Simulation summary

1. HgTlInSnI4 [Cm]: r2SCAN mean nearest-neighbour (NN) distance of thallium for a coordination number of 8 3.580 Å, mean nearest-neighbour (NN) distance of indium for a coordination number of 8 3.522 Å
2. HgAlTlSnBr4 [Cm]: PBEsol mean nearest-neighbour (NN) distance of thallium for a coordination number of 8 3.329 Å, mean nearest-neighbour (NN) distance of aluminum for a coordination number of 8 3.222 Å